Simulation summary

Calculations on layered hexagonal (held flat) Zn0.67Mg0.33O with S on 4.17% of the anion sites (stress-free, one quasi-random Zn32Mg16O46S2 cell) with LDA (remark: not checked against measurements) yield a unit-cell dimension a of 3.420 Å and a cell length c of 4.381 Å.